Formula	Method	Remark	Result
the reaction Al(CH2CHCH2)(N(CH3)2)* → Al(CH2CHCH2)* + N(CH3)2* on Al/Ni-terminated NiAl(110)	rev-vdW-DF2	the saddle has no imaginary mode on a rigid slab	aluminum-nitrogen distance in the activated complex (bond being broken) 4.03 Å; Q_ads^TS (Bader, net) 0.10 e; ZPE correction to Ea,fwd -0.06 eV
the reaction Al(N(CH3)2)* → Al* + N(CH3)2* on Al/Co-terminated CoAl(110)	rev-vdW-DF2	-	aluminum-nitrogen distance in the activated complex (bond being broken) 2.45 Å; transition-state imaginary-mode wavenumber with immobile slab atoms, sign dropped 219 1/cm; Q_ads^TS (Bader, net) 0.24 e; ZPE correction to Ea,fwd -0.04 eV